DFT results

Crystal, Symmetry, Theory, Calculated bandgap [eV], observed
LaMn2PN, Cmcm, r²SCAN, 0.0, -
BiNbO4, C2221, HSE, 4.5, BiNbO4 (phase not stated): band gap 2.6 eV
GeO2, "C2/m, #12", HSE, 4.1, GeO2 (amorphous): optical gap 5.63 eV
AgLaV2, "Cmcm, #63", r²SCAN, 0.0, -